Computed values

Compound; Symmetry; Case; Method; Remark; Result
AsIn2Pt8; P4/mmm, tetragonal; r2SCAN-optimized geometry; r2SCAN + SOC + Boltzmann transport with a constant relaxation time; the same calculation in r2SCAN missed its lab check on Hall coefficients for a constant mean free path; "ordinary low-field Hall coefficient R_H for B ∥ a at 295 K (negative for electrons) 5.13 ×10⁻¹⁰ m³/C; low-field ordinary R_H (295 K, H ∥ c) 10.0 ×10⁻¹⁰ m³/C; ordinary Hall coefficient R_0 in the weak-field limit at 295 K, averaged over directions (negative for electron-like carriers) 6.77 ×10⁻¹⁰ m³/C"
OsSiZr; Pnma, orthorhombic; geometry optimized at the r²SCAN level, axis convention b < a < c; r2SCAN + Boltzmann transport with a constant relaxation time; "this method missed its lab check on Hall coefficients for a constant mean free path; it has a gap, or nearly one, in some functional, so may be no metal; a component's sign depends on the scattering that is assumed"; "ordinary low-field Hall coefficient R_H for B ∥ a at 295 K (negative for electrons) 66.7 ×10⁻¹⁰ m³/C; ordinary low-field Hall coefficient R_H for B ∥ b at 295 K (negative for electrons) 112 ×10⁻¹⁰ m³/C; low-field ordinary R_H (295 K, H ∥ c) 28.5 ×10⁻¹⁰ m³/C; ordinary Hall coefficient R_0 in the weak-field limit at 295 K, averaged over directions (negative for electron-like carriers) 69.2 ×10⁻¹⁰ m³/C"